Simulation summary

SrBeGeO4 (space group I-4, #82) by DFT (r2SCAN) => mean Bader charge (Sr) 1.66 e, mean Bader charge (Be) 1.76 e, mean Bader charge (Ge) 2.46 e, mean Bader charge (O) -1.47 e
Ba-Pd-Cu-Sn compound Ba2PdCu3Sn4 (space group P-4m2, #115) by DFT (r2SCAN) => interband ε2 (0.5 eV) 58, interband ε2 (0.75 eV) 36, interband ε2 (1 eV) 25, interband ε2 (1.25 eV) 27, interband ε2 (1.5 eV) 18, interband ε2 (2 eV) 9.1
thallium aluminum chromium sulfide Tl2AlCr2S6 (space group C2/m, #12) by DFT (r2SCAN) => volume 21.4 Å³ per atom
GdRh3B (space group Pm-3m) by DFT (r2SCAN) => states at the Fermi level per eV per atom of its element (Gd 5d) 0.067, states at the Fermi level per eV per atom of its element (Gd 4f) 0.002, states at the Fermi level per eV per atom of its element (Rh 4d) 0.66, states at the Fermi level per eV per atom of its element (B 2p) 0.025
zirconium (space group P6_3/mmc, #194) by DFT (r2SCAN) => interband ε2 (0.5 eV) 72, interband ε2 (0.75 eV) 81, interband ε2 (1 eV) 48, interband ε2 (1.25 eV) 29, interband ε2 (1.5 eV) 23, interband ε2 (2 eV) 21
quadruple perovskite PrCu3Ru4O12 by r2SCAN+U => site moments without 4f moments (Ru) 1.02 μB
Mg-Mn-Al compound Mg14MnAl (space group P-6m2, #187) by DFT (r2SCAN) => net magnetic moment 0.25 μB per atom
barium palladium phosphide Ba4PdP2 (space group I-42d, #122) by r2SCAN+rVV10 => hole mass (in the ab plane) 0.76 m_e, hole mass (along c) 0.16 m_e
thallium cerium bismuth selenide Tl3CeBi2Se6 (space group C2/m, #12) by hybrid DFT (HSE06) => computed band gap 1.28 eV
cesium strontium manganese bromide CsSrMnBr5 (space group C2/c, #15) by r2SCAN+U+rVV10 => computed least direct gap 4.28 eV
scandium indium bromide ScInBr4 (space group C2/m, #12) by r2SCAN+rVV10 => nearest neighbours (Sc–Br) 2.60 Å, nearest neighbours (In–Br) 3.25 Å
barium iron indium oxide BaFe4InO7 (space group P2_1, #4) by r2SCAN+U => field gradient Vzz (Ba) -5.50 ×10²¹ V/m², field gradient's asymmetry (Ba) 0.65, quadrupole coupling size (Ba) 31.4 MHz, highest NQR line (Ba) 16.8 MHz, field gradient Vzz (In) 2.77 ×10²¹ V/m², field gradient's asymmetry (In) 0.32
Pd-Pt-Ag compound Pd6PtAg5 (space group Immm, #71) by DFT (r2SCAN) => mean interband ε2 from 800 to 2500 nm 41
YBiO3 (space group C2/m) by DFT (r2SCAN) => electrons per atom (filled shells, Y 4d) 1.2, band centre from the valence band top (filled shells, Y 4d) -2.93 eV, electrons per atom (filled shells, Bi 6s) 1.7, band centre from the valence band top (filled shells, Bi 6s) -8.40 eV, electrons per atom (filled shells, Bi 6p) 1.4, band centre from the valence band top (filled shells, Bi 6p) -3.49 eV
In3GeO6 (space group Cmc2_1, #36) by DFT (r2SCAN) => states at the Fermi level 0.099 per eV per atom
lanthanum gold telluride LaAuTe2 (space group Pbcm, #57) by r2SCAN + SOC => valence spin splitting 0.00 meV, valence spin splitting coefficient α 0.00 eV Å, conduction spin splitting 0.00 meV, conduction spin splitting coefficient α 0.00 eV Å
KLiCoCl4 (space group P21/m) by r2SCAN+U+rVV10 => electrons per atom (filled shells, K 3p) 6.0, band centre from the valence band top (filled shells, K 3p) -11.84 eV, electrons per atom (filled shells, Co 3d) 7.2, band centre from the valence band top (filled shells, Co 3d) -2.80 eV, electrons per atom (filled shells, Cl 3p) 5.7, band centre from the valence band top (filled shells, Cl 3p) -1.75 eV
Y-Mg-Rh compound Y2Mg3Rh2 (space group C2/m, #12) by DFT (r2SCAN) => nearest neighbours (Mg–Rh) 2.66 Å, nearest neighbours (Y–Rh) 2.89 Å
Ta-Mn-Ga compound TaMn2Ga5 (space group I4/mmm, #139) by DFT (r2SCAN) => interband ε2 (3 eV) 18, interband ε2 (5 eV) 15
MgZnSnSe4 (space group I-4) by r2SCAN+rVV10 => electrons per atom (filled shells, Zn 3d) 10, band centre from the valence band top (filled shells, Zn 3d) -6.14 eV, electrons per atom (filled shells, Sn 5s) 1.3, band centre from the valence band top (filled shells, Sn 5s) -7.84 eV, electrons per atom (filled shells, Sn 5p) 2.1, electrons per atom (filled shells, Se 4p) 4.9
Pt-Be compound PtBe5 (space group F-43m, #216) by r2SCAN shifted to the HSE06 gap => refractive index at long wavelengths 4.33, electronic permittivity 18.7, refractive index at 589 nm 5.21, onset of direct absorption at 1 per μm 1.07 eV, computed onset above band gap 0.75 eV, onset of direct absorption at 10 per μm 1.56 eV
cesium potassium thallium chloride Cs2K3TlCl6 (space group C2/m, #12) by r2SCAN+rVV10 => mean electron effective mass 1.10 electron masses
KAgIBr6 (space group P1, #1) by hybrid DFT (HSE06) => computed band gap 1.03 eV
SrGa3Al (space group I4mm) by DFT (r2SCAN) => elastic constant (C11) 85.9 GPa, elastic constant (C12) 45.6 GPa, elastic constant (C13) 33.8 GPa, elastic constant (C33) 121 GPa, elastic constant (C44) 23.5 GPa, elastic constant (C66) 33.7 GPa